Q: What does DFT-r2SCAN give for YCoAl₂ (Cmcm) (on the lattice of YCoIn2) (remark: without LO-TO splitting)?
A: The highest Γ-point phonon frequency is 269 cm-1.

Task: estimate the MACE-MPA-0 (machine-learned potential) result for Ba3Sr3As4P2 (P-62m).
Answer: lowest ω_opt(Γ) (< 0 if imaginary) 71.08 cm-1

Task: estimate the PET-OMAD-S (machine-learned potential) result for Ge3Sn (R3m).
Answer: compression modulus 54 GPa

Q: What does DFT (LDA) give for VSnS3Se (Pm) (remark: doubtful: it relaxed to a cell whose proportions differ from the given one's by over 8%)?
A: The volume per atom is 19.7 Å3/atom.